Calculated properties

Formula & Symmetry & Case & Method & Remark & Result & expt. \\
\hline
orthorhombic HfMnCuSe$_{4}$ & Imma & - & r2SCAN meta-GGA & - & F$_{vib}$ including zero-point energy at 50 K 25 meV/atom; F$_{vib}$ including zero-point energy at 100 K 19 meV/atom; F$_{vib}$ including zero-point energy at 200 K -4 meV/atom; F$_{vib}$ including zero-point energy at 298 K -39 meV/atom; F$_{vib}$ including zero-point energy at 600 K -190 meV/atom; F$_{vib}$ including zero-point energy at 1000 K -449 meV/atom & - \\
stannite InZn$_{2}$CuS$_{4}$ & I$\bar{4}$2m & - & r2SCAN meta-GGA & - & rms vibrational amplitude of copper along a single axis at T = 0 K 0.053 Å; rms vibrational amplitude of zinc along a single axis at T = 0 K 0.048 Å; rms vibrational amplitude of indium along a single axis at T = 0 K 0.040 Å; rms vibrational amplitude of sulfur along a single axis at T = 0 K 0.050 Å & - \\
orthorhombic MgNa$_{2}$Cl$_{4}$ & Pbam & - & HSE06 hybrid DFT & - & high-frequency dielectric constant 2.55; optical index n 1.60; birefringence 0.017; electronic zero-frequency reflectivity R(0) 0.053; electronic polarizability 12.6 Å³ per formula unit & refractive index = 1.6 (at 589 nm, greatest principal value) \\
Sb2AsSe2 & C2/m & electrons & r2SCAN + spin-orbit coupling & The undoped crystal's own electrons and holes change the coefficient by 10 μV/K or more up to 10¹⁸ per cm³ at 300 K, up to 10¹⁹ at 600 K and up to 10²⁰ at 900 K, and the second set's often at heavier doping and lower temperature too. Those values hang on the gap, and on giving electrons and holes the same relaxation time. r2SCAN usually makes a gap too narrow. HSE06 gives these bands a gap of 0.29 eV & 900 K Seebeck coefficient when doped to 1e+18 carriers per cubic centimeter -84 uV/K; 900 K Seebeck coefficient when doped to 1e+19 carriers per cubic centimeter -118 uV/K; 900 K Seebeck coefficient when doped to 1e+20 carriers per cubic centimeter -164 uV/K; 900 K Seebeck coefficient when doped to 1e+21 carriers per cubic centimeter -74 uV/K & - \\
orthorhombic VP$_{2}$O$_{7}$ & Fdd2 & - & r2SCAN+U and HSE06 & signs depend on the cell's orientation & e15 coefficient 0.01 C m⁻²; e24 coefficient -0.15 C m⁻²; e31 coefficient 0.14 C m⁻²; e32 coefficient -0.29 C m⁻²; e33 coefficient -0.50 C m⁻² & - \\
cubic Cr$_{4}$AlCuS$_{8}$ & F$\bar{4}$3m & - & r2SCAN and HSE06 & - & longitudinal e$_{max}$ 0.01 C m⁻²; maximum longitudinal piezoelectric strain coefficient 0.1 pC/N; largest piezoelectric shear constant d 0.2 pC/N; magnitude of d$_{h}$ 0.0 pC/N; maximum longitudinal piezoelectric voltage coefficient 1.2 mV m/N; maximum k_t² 0.0 % & - \\
La5W2O12 & C2/m & - & r2SCAN+U & - & E$_{f}$ -3.3 eV per atom & - \\
Ti2Ru3As2 & R3m & - & r2SCAN meta-GGA & signs depend on the cell's orientation & e15 coefficient 0.30 C m⁻²; e22 coefficient 0.49 C m⁻²; e31 coefficient -0.29 C m⁻²; e33 coefficient 0.17 C m⁻² & - \\